Calculated properties

Within ωB97M-V//PBE0-D3(BJ), gaseous Fe(CO)3 is found to have a ground-state spin multiplicity of 3.
Within ωB97M-V//ωB97X-D3(BJ), gaseous VI3⁺ (cation of: vanadium triiodide) is found to have a ground-state spin multiplicity of 2.
gaseous RuCl2(CO)3⁺ (cation of: tricarbonyldichlororuthenium) was studied in ωB97M-V//ωB97X-D3(BJ), where its ground-state spin multiplicity equals 2.
Within ωB97M-V//ωB97X-D3(BJ), gaseous Ni(dmap)2⁻ (anion of: bis(1-dimethylamino-2-propoxo)nickel) is found to have a ground-state spin multiplicity of 2.
Within ωB97M-V//ωB97X-D3(BJ), gaseous Mo(OH)2Cl3 is found to have a ground-state spin multiplicity of 2.
Within ωB97M-V//ωB97X-D3(BJ), gaseous Co(SiH3)(CO)⁺ (cation of: carbonyl(silyl)cobalt) (remark: spin-contaminated) is found to have a ground-state spin multiplicity of 2.
Within ωB97M-V//ωB97X-D3(BJ), gaseous MnCl(CO)3⁺ (cation of: tricarbonylchloromanganese) is found to have a ground-state spin multiplicity of 6.
Within ωB97M-V//ωB97X-D3(BJ), gaseous W(OMe)4⁻ (anion of: tetramethoxotungsten) is found to have a ground-state spin multiplicity of 2.
gaseous CBr3⁻ (anion of: tribromomethyl radical) was studied in ωB97M-V//ωB97X-D3(BJ), where its ground-state spin multiplicity equals 1.
gaseous MoBr4 was studied in ωB97M-V//PBE0-D3(BJ), where its ground-state spin multiplicity equals 3.
Within ωB97M-V//ωB97X-D3(BJ), gaseous InEtCl⁻ (anion of: chloro(ethyl)indium) is found to have a ground-state spin multiplicity of 1.
Within ωB97M-V//ωB97X-D3(BJ), gaseous WO(OH) (name: hydroxooxotungsten) is found to have a ground-state spin multiplicity of 4.
gaseous Ir(C2H4)2⁺ (cation of: bis(ethylene)iridium) was studied in ωB97M-V//ωB97X-D3(BJ) (remark: a ground state's spin is unsure; the ion may have a lower form), where its ground-state spin multiplicity equals 1.
Within ωB97M-V//ωB97X-D3(BJ), gaseous Ru(OH)4⁻ (anion of: tetrahydroxoruthenium) is found to have a ground-state spin multiplicity of 4.
Within ωB97M-V//ωB97X-D3(BJ), gaseous CoCl2(NMe3)⁺ (in loosely held pieces, cation of: dichloro(trimethylamine)cobalt) (remark: a ground state's spin is unsure) is found to have a ground-state spin multiplicity of 5.
gaseous Ti(NH2)2⁺ (cation of: diamidotitanium) was studied in ωB97M-V//ωB97X-D3(BJ), where its ground-state spin multiplicity equals 2.
gaseous RuI(CO)4⁺ (cation of: tetracarbonyliodoruthenium) was studied in ωB97M-V//ωB97X-D3(BJ), where its ground-state spin multiplicity equals 1.
gaseous Ni(CH3C(O)CHC(CH2)O)(acac) (acac: acetylacetonate) was studied in ωB97M-V//ωB97X-D3(BJ) (remark: a ground state's spin is unsure), where its ground-state spin multiplicity equals 4.
Within ωB97M-V//ωB97X-D3(BJ), gaseous Co(PF3)3⁻ (anion of: tris(trifluorophosphine)cobalt) is found to have a ground-state spin multiplicity of 1.
gaseous Mo(CO)2(NH3) (name: amminedicarbonylmolybdenum) was studied in ωB97M-V//ωB97X-D3(BJ) (remark: a ground state's spin is unsure), where its ground-state spin multiplicity equals 1.
gaseous MoHBr3 was studied in ωB97M-V//ωB97X-D3(BJ), where its ground-state spin multiplicity equals 3.
Within ωB97M-V//ωB97X-D3(BJ), gaseous FeI2(CO)4⁻ (anion of: tetracarbonyldiiodoiron) is found to have a ground-state spin multiplicity of 2.
Within ωB97M-V//ωB97X-D3(BJ), gaseous ICN (name: cyanogen iodide) is found to have a ground-state spin multiplicity of 1.
Within ωB97M-V//ωB97X-D3(BJ), gaseous Ru(cyclo[C(CH2CH2)CHCHCHCH])(EtCp) is found to have a ground-state spin multiplicity of 2.
Within ωB97M-V//ωB97X-D3(BJ), gaseous Hf(MeCp)Me(OMe)⁻ (anion of: methoxo(methyl)(methylcyclopentadienyl)hafnium) (remark: more diffuse functions might bind the anion more) is found to have a ground-state spin multiplicity of 1.
gaseous [AgEt]2 was studied in ωB97M-V//PBE0-D3(BJ), where its ground-state spin multiplicity equals 1.
Within ωB97M-V//ωB97X-D3(BJ), gaseous PtCl2 (name: platinum dichloride) is found to have a ground-state spin multiplicity of 3.
Within ωB97M-V//ωB97X-D3(BJ), gaseous CuO2⁺ (rearranged, cation of: copper dioxide) is found to have a ground-state spin multiplicity of 5.
gaseous IrF5 was studied in ωB97M-V//PBE0-D3(BJ), where its ground-state spin multiplicity equals 3.
gaseous Rh(NH3)⁺ (cation of: amminerhodium) was studied in ωB97M-V//ωB97X-D3(BJ), where its ground-state spin multiplicity equals 3.
Within ωB97M-V//PBE0-D3(BJ), gaseous ReCp(CO)2(OH2) is found to have a ground-state spin multiplicity of 1.
gaseous Mo(EtCp)⁺ (rearranged, cation of: (ethylcyclopentadienyl)molybdenum) was studied in ωB97M-V//ωB97X-D3(BJ), where its ground-state spin multiplicity equals 3.